1. Zr2Ca3O7 (space group Cmc21): DFT (r2SCAN) shear modulus 74 GPa, Young's modulus 189 GPa
2. AgLuSe2 (space group Pnma): DFT (r2SCAN) shear modulus 26 GPa, Young's modulus 68 GPa
3. Ru3NiSb8 (space group P2/m): DFT (r2SCAN) shear modulus 73 GPa, Young's modulus 181 GPa
4. NbLiSeS (space group R3m): r2SCAN+rVV10 shear modulus 55 GPa, Young's modulus 134 GPa
5. MgY3ONSe3 (space group P21/m): r2SCAN+rVV10 shear modulus 41 GPa, Young's modulus 104 GPa
6. Cs2Sn2WN4 (space group R-3): r2SCAN+rVV10 shear modulus 14 GPa, Young's modulus 36 GPa
7. MoC (space group I41md): DFT (LDA) shear modulus 267 GPa, Young's modulus 653 GPa
8. W2Ta6TlSi8N20 (space group P-6m2): DFT-PBEsol shear modulus 59 GPa, Young's modulus 152 GPa
9. HfMn6Sn6 (space group P6/mmm): DFT (r2SCAN) shear modulus 52 GPa, Young's modulus 123 GPa
10. Sc2K4S5 (space group P21/c): r2SCAN+rVV10 shear modulus 19 GPa, Young's modulus 49 GPa
11. Mo9W2HfN6 (space group Imm2): DFT (r2SCAN) shear modulus 121 GPa, Young's modulus 321 GPa
12. Al6TcSi16SeO48 (space group P1): r2SCAN+rVV10 shear modulus 36 GPa, Young's modulus 90 GPa
13. In4TiSe4S4 (space group R3m): r2SCAN+rVV10 shear modulus 25 GPa, Young's modulus 66 GPa
14. BiNiLi (space group Pnma): r2SCAN+rVV10 shear modulus 15 GPa, Young's modulus 41 GPa
15. MnNb11Si24 (space group C222): DFT-PBEsol shear modulus 146 GPa, Young's modulus 348 GPa
16. CuCaSrSF3 (space group P4/nmm): DFT (r2SCAN) shear modulus 35 GPa, Young's modulus 92 GPa